{"compound": "vacuum-separated ZrO₂ (001) slab containing 6 cation planes and constructed from the non-centrosymmetric orthorhombic structure (space group Pca2_1)", "system": "polarized along c, with Cl⁻ and H⁺ adsorbed on the positive and negative surfaces respectively, each at a coverage of 1 per 27 Å²", "method": "one-shot HSE06 on r2SCAN+rVV10 orbitals and geometries", "remark": "not checked against measurements; rough, as the bare film leaves this phase", "energy change from the bare film (per pair of charges put on the faces, taking up HCl, negative if favorable) [eV]": -1.345}
{"compound": "substrate-free Hf₀.₅Zr₀.₅O₂ film 8 cation layers thick, cut parallel to the (112) plane of the tetragonal P42/nmc crystal", "system": "indices defined for lattice constants 3.6, 3.6, 5.2 Å, hafnium and zirconium occupying alternate planes, double-sided adsorption with 3 HCl per side in a 37 Å² cell", "method": "LDA on r2SCAN+rVV10 geometries", "remark": "not checked against measurements; it may have no barrier to the lower form; rough, as the bare film leaves this phase; only metastable", "energy change from the bare film (per HCl taken up, negative if favorable) [eV]": -1.693}
{"compound": "vacuum-separated HfO₂ (101) slab containing 8 cation planes and constructed from the non-centrosymmetric orthorhombic structure (space group Pca2_1)", "system": "c as the polar axis, uptake of 1 H₂O per surface in a 36 Å² cell", "method": "r2SCAN on r2SCAN+rVV10 geometries", "remark": "the same calculation in r2SCAN+rVV10 missed its lab check; includes the effect of the field from its faces' net charge; it may have no barrier to the lower form; only metastable", "energy change from the bare film (per H2O taken up, negative if favorable) [eV]": -2.454}